Computed values

Within r²SCAN+rVV10//rev-vdW-DF2, HCOOH* dissociation to CHOH* + O* on Br/Mo(110) with 5.3 Br atoms/nm² (1.12 nm² surface supercell) (remark: the same calculation in rev-vdW-DF2 missed its lab check on clean surfaces' barriers; the layer rearranges into a higher form than its reference, and a lower one may exist; the barrier may be too high, as the path starts above the reactants' lowest state) is found to have an E_TS − E_IS, with the adsorbed reactant as initial state of 0.42 eV.
Within rev-vdW-DF2, the reaction Ru(cyclo[C(CH2CH3)CCHCHCH])(EtCp)* → Ru(EtCp)* + cyclo[C(CH2CH3)CCHCHCH]* on Ru(10-15) (remark: this method missed its lab check; the barrier may be too low, as DFT didn't follow the whole path) is found to have an E_TS − E_IS, with the adsorbed reactant as initial state of 1.07 eV.